First-principles data

At the DFT (r2SCAN) level, Co$_{4}$Ni$_{3}$Pt$_{3}$ (space group Cmmm) shows a net magnetization of 1.13 μ_B/atom. At the PBEsol+SOC level, YFeF$_{6}$ (space group Fm$\bar{3}$m) shows a net magnetization of 0.62 μ_B/atom. According to HSE12, a (100) film of TaRu2Ge (about 8 Å thick (on the ordered crystal's own axes), with Fe for the outermost Ru) has a net magnetization of 0.56 μ_B/atom. According to DFT (r2SCAN), a (110)-oriented surface of Rh$_{4}$CoNi$_{5}$ (space group C2/m) (t$_{film}$ = 10.5 Å) has a net magnetization of 1.04 μ_B/atom. According to DFT (r2SCAN), a (110)-oriented surface of SrIrCuO$_{5}$ (space group C2/c) (t$_{film}$ = 10.1 Å) has a net magnetization of 0.12 μ_B/atom. At the DFT (PBEsol) level, the (0001) surface of MnNi3 (space group P63/mmc) (4.0 Å film) shows a net magnetization of 1.38 μ_B/atom. At the MGGAC level, a (11$\bar{2}$0)-oriented surface of NiPt (space group P3m1) (t$_{film}$ = 8.0 Å) shows a net magnetization of 0.68 μ_B/atom. According to DFT (r2SCAN), a thin (110)-oriented layer of lanthanum monoxide (about 10 Å thick, with neodymium in place of the outermost lanthanum) has a net magnetization of 0.41 μ_B/atom. According to DFT (r2SCAN), a (101)-oriented surface of Fe$_{2}$Co$_{4}$CGe$_{2}$ (space group I4/mmm) (t$_{film}$ = 8.3 Å) has a net magnetization of 0.93 μ_B/atom. According to hybrid DFT (HSE06), a (110)-oriented surface of Mn$_{4}$FePtNi$_{4}$ (space group P4/m) (t$_{film}$ = 18.8 Å) (remark: doubtful: the cells may differ in a second way, such as a distortion that only some of them made, so their differences needn't come from the stated change) has a net magnetization of 2.35 μ_B/atom. At the HSE12s level, Ti$_{2}$VO$_{6}$ (space group Pnnm) shows a net magnetization of 0.11 μ_B/atom. At the hybrid DFT (HSE06) level, the (100) surface of RhCo8 (space group I4/mmm) (11.2 Å film) shows a net magnetization of 1.81 μ_B/atom.